r²SCAN gives a v_La^{0} center in CaIn4LaPd2 (Amm2, #38) a change in total cell magnetization due to one vacancy of 0.00 μB.

r2SCAN+rVV10 gives a v_Mg^{0} center in In2Mg3Se6 (R3, #146) a change in total cell magnetization due to one vacancy of 0.00 μB.